[r²SCAN+rVV10] vertical stack of monolayer HfS2 (top) and polar monolayer CuGaP2Se6 (bottom), √3×√3 on 1×1 cells, rotated by 30°, the polar layer strained to fit, the polar layer's dipole away from HfS2, which lies on its side without the Cu (remark: not checked against measurements): valence band offset (VBO) of HfS2 measured upward from the polar layer's valence band edge = -0.783 eV, Ev of HfS2 (vacuum level below the polar layer set to zero) = -6.314 eV, conduction band offset ΔEc (HfS2 minus polar layer) = -0.435 eV, lowest conduction-band energy of HfS2 referred to the vacuum on the polar-layer side of the heterostructure = -4.695 eV
[rev-vdW-DF2] vertical stack of monolayer ZrS2 (top) and polar monolayer CuInP2Se6 (bottom), √3×√3 on 1×1 cells, rotated by 30°, the polar layer strained to fit, the polar layer's dipole towards ZrS2, which lies on its side with the Cu (remark: not checked against measurements; rough, as the gap is nearly or fully closed): valence band offset (VBO) of ZrS2 measured upward from the polar layer's valence band edge = -0.981 eV, Ev of ZrS2 (vacuum level below the polar layer set to zero) = -6.741 eV, conduction band offset ΔEc (ZrS2 minus polar layer) = -0.863 eV, lowest conduction-band energy of ZrS2 referred to the vacuum on the polar-layer side of the heterostructure = -5.615 eV
[optB86b-vdW] vertical stack of monolayer HfSe2 (top) and polar monolayer CuBiP2Se6 (bottom), √3×√3 on 1×1 cells, rotated by 30°, the polar layer strained to fit, the polar layer's dipole away from HfSe2, which lies on its side without the Cu (remark: not checked against measurements): valence band offset (VBO) of HfSe2 measured upward from the polar layer's valence band edge = 0.301 eV, Ev of HfSe2 (vacuum level below the polar layer set to zero) = -5.219 eV, conduction band offset ΔEc (HfSe2 minus polar layer) = -0.481 eV, lowest conduction-band energy of HfSe2 referred to the vacuum on the polar-layer side of the heterostructure = -4.703 eV
[r²SCAN+rVV10] monolayer boron phosphide on a polar monolayer of CuInP2Se6, 2×2 on 1×1 cells, the polar layer strained to fit, the polar layer's dipole away from boron phosphide, which lies on its side without the Cu (remark: not checked against measurements): valence band offset (boron phosphide's edge minus the polar layer's) = 0.527 eV, valence band edge of boron phosphide relative to the vacuum below the polar layer = -5.047 eV, conduction band offset (boron phosphide's edge minus the polar layer's) = 0.256 eV, conduction band edge of boron phosphide relative to the vacuum below the polar layer = -3.946 eV
[r²SCAN+rVV10] vertical stack of monolayer GaS (top) and polar monolayer CuBiP2S6 (bottom), √3×√3 on 1×1 cells, rotated by 30°, the polar layer strained to fit, the polar layer's dipole away from GaS, which lies on its side without the Cu (remark: not checked against measurements): valence band offset (VBO) of GaS measured upward from the polar layer's valence band edge = -0.130 eV, Ev of GaS (vacuum level below the polar layer set to zero) = -6.117 eV, conduction band offset ΔEc (GaS minus polar layer) = 0.223 eV, lowest conduction-band energy of GaS referred to the vacuum on the polar-layer side of the heterostructure = -3.493 eV